crystal & case & method & remark & (+1/0) charge transition level above the VBM of amorphous La2O3 [eV] & (0/-1) charge transition level above the VBM of amorphous La2O3 [eV] \\
\hline
Cl-decorated O vacancy near the interface of amorphous La2O3 on amorphous SiO2 & at a depth of 1.8 Å in amorphous La2O3 from interface 1 & HISS & one site in one model; the glass itself may hold the carrier; includes a wider rearrangement of the stack; the same calculation in HSE06 missed its lab check & 5.06 & 5.06 \\